Al2SbBi (P-4m2, no. 115), neutral vacancy on the Bi sublattice, supercell size: 32 atoms, reference: pure elements
functional: PBE+D3(BJ)
remark: doubtful: it includes the strain energy of another functional's geometry
ΔEf: 1.79 eV

ordered Hf0.5Ti0.5O2(001) (C2/m, no. 12), film thickness 6.5 Å
functional: PBEsol
computed band gap: 3.28 eV
experimental value: Hf0.5Ti0.5O2 (orthorhombic, Pbcn): optical gap = 3.42 eV (film, as deposited, indirect allowed transition, XPS Hf:Ti 0.48:0.52, optical absorption)

AgZr2 (I4/mmm, no. 139), neutral vacancy on the Ag sublattice, 27-atom supercell, Ag-rich conditions
functional: PET-OMat-S (machine-learned potential)
ΔEf: 1.37 eV

orthorhombic zinc germanium nitride(100) (Pna2_1, no. 33), film thickness 8.2 Å
functional: PBEsol
surface energy σ: 1.76 J/m2